Simulation summary

| Compound | Symmetry | Case | Theory | Remark | Electron effective mass [m0] |
|---|---|---|---|---|---|
| monoclinic Al1 Cs1 Se2 | No. 15 | at the lattice parameters of CsGaSe₂ | r2SCAN meta-GGA | doubtful: two programs disagree under PBEsol | 0.29 |
| rhombohedral Cd2 Mg5 S7 | No. 160 | - | r2SCAN meta-GGA | - | 0.26 |
| orthorhombic La1 N2 O1 Ta1 | No. 69 | -1.5% uniaxial strain parallel to [100] | r2SCAN meta-GGA | doubtful | 0.39 |
| C5H7Br2N5 | Pnma | on the lattice of C5H7Cl2N5 | rVV10 | - | 2.28 |
| monoclinic C₅H₁₀N₂O₂ | No. 15 | - | r2SCAN+D3(BJ) | - | 1.24 |
| orthorhombic Ba1 O6 Pb1 Ti2 | No. 38 | - | r2SCAN meta-GGA | doubtful | 0.86 |
| monoclinic Hf1 S5 Te1 W2 | No. 8 | - | HLE17 | doubtful | 2.50 |
| monoclinic Li1 Mg1 Na1 Se4 Zr1 | No. 10 | -1.5% uniaxial strain parallel to [100] | r2SCAN meta-GGA | - | 0.49 |
| rhombohedral Bi1 Cl6 In1 Na2 | No. 146 | - | HSE06 hybrid DFT | - | 1.24 |
| NaAg3TiTe4 | P-43m | - | r2SCAN meta-GGA | - | 1.76 |
| tetragonal Al1 Hf2 Nb1 O8 | No. 119 | - | DFT-LDA | - | 1.12 |
| hexagonal Be1 K1 P1 | No. 194 | - | DFT (PBEsol) | - | 0.42 |
| tetragonal ordered PbS₀.₄Se₀.₂Te₀.₄ | No. 107 | at 1.5 GPa | r2SCAN meta-GGA | - | 0.64 |
| rhombohedral Ag2 Cl6 Zr1 | No. 148 | - | rev-vdW-DF2 | doubtful | 1.48 |
| GaAlP2 | R3m | on the lattice of GaAlAs2 | DFT (PBEsol) | - | 0.10 |
| monoclinic O2 S1 Se1 Te2 | No. 6 | biaxial ε∥ = -1%, (001) plane | rev-vdW-DF2 | doubtful: it relaxed to a cell whose proportions differ from the given one's by over 8% | 0.45 |